First-principles data

* In5AlGa2Te8 [C2]: DFT (PBEsol) (remark: doubtful: the cell and its end members may not have kept one structure) mixing energy relative to In5Ga3Te8 and In5Al3Te8 in the C2 structure 26.36 meV atom⁻¹